- InGaAlN$_3$ (Cm, monoclinic): DFT-PBEsol (remark: doubtful) average electronic part of the relative permittivity 6.212, orientationally averaged refractive index in the long-wavelength limit 2.493
- Nb$_4$TaTi$_3$Si$_4$ (C2/m, monoclinic): r2SCAN+SOC (remark: doubtful: the cell and its end members may not have kept one structure) ΔE$_{mix}$ vs. I4/mmm NbTiSi and I4/mmm NbTaSi -5.900 meV per atom
- Li2MgSnSe3S (P1): DFT-PBEsol m$_h$* (harmonic average over directions) 0.548 m0, Hill-averaged shear modulus G$_H$ 12.78 GPa, E$_{Hill}$ 34.00 GPa, Poisson's ratio (Voigt–Reuss–Hill average) 0.331, longitudinal sound speed in the polycrystalline material 3.740 km s⁻¹
- PN$_2$F$_5$ (P1, triclinic): vdW-DF2 Hill-averaged shear modulus G$_H$ 5.80 GPa, E$_{Hill}$ 15.53 GPa, Poisson's ratio (Voigt–Reuss–Hill average) 0.338
- ZrGa$_2$Ge (I4/mmm, tetragonal): DFT-PBEsol atomic volume 16.9 A^3/atom
- Pd3AuSn2 (P-3m1): DFT-r2SCAN ΔE$_f$ -0.39 eV atom⁻¹
- CaCdAsH (P6$_3$mc, hexagonal): DFT-PBEsol atomic volume 19.6 A^3/atom
- stannite-type copper cadmium tin selenide, biaxially strained by -1.2% in the (100) plane: TPSSh calculated band gap E$_g$ 0.32 eV [experiment: unstrained Cu2CdSnSe4 (tetragonal, I-42m): band gap = 0.89 eV]
- Cd$_2$HgZn$_3$S$_6$ (P3m1, trigonal), biaxially strained by -2% in the (10$\bar{1}$0) plane: PET-MAD-S 1.6+D3(BJ) (machine-learned potential) elastic strain energy 5.557 meV per atom, half-trace of the in-plane stress tensor (compression negative) -2.018 GPa
- Pb$_2$CaBiBr$_2$Cl (P4/mmm, tetragonal): DFT-HSE06 atomic volume 35.3 A^3/atom
- BaSrMgMoO6 (F-43m): AM05 atomic volume 12.7 A^3/atom
- SrPt$_3$P (I4mm, tetragonal), fixed CaPt$_3$P cell: DFT-r2SCAN average nearest-neighbor distance ⟨d$_{NN}$⟩ 2.428 Å, average nearest-neighbor distance at the 16-coordinate Sr site 3.213 Å